{"formula": "ZrN", "sg": "Fm-3m", "case": "helium at an interstitial site (He_i), most stable position, He coordination: 4 N + 4 Zr", "xc": "r2SCAN", "He vibrational energy ħω (lowest of three modes, frozen host lattice) [meV]": 89, "He LVM energy (middle of 3 modes, fixed host) [meV]": 89, "highest vibrational mode energy ħω of He (host atoms fixed) [meV]": 89}